DFT results

Crystal & Space group & Theory & Average LO phonon energy [meV] \\
\hline
Ag3NbTe4 & P-43m & r2SCAN+rVV10 and r2SCAN & 14 \\
Sr2YAlTe5 (strontium yttrium aluminum telluride) & Cmc21, #36 & r2SCAN+rVV10 and r2SCAN & 18 \\